Calculated properties

| formula | system | functional | remark | transition level above valence band of monolayer WS2 (+4/0) [eV] |
|---|---|---|---|---|
| S_O near the interface of monolayer WS₂ capped with amorphous HfO₂ | a-HfO₂ side, 3.0 Å from interface 1, site with 3 Hf nearest neighbors | TASK | one site in one model; includes a wider rearrangement of the stack; not converged with the cell's size; the same calculation in HSE06 missed its lab check | 0.72 |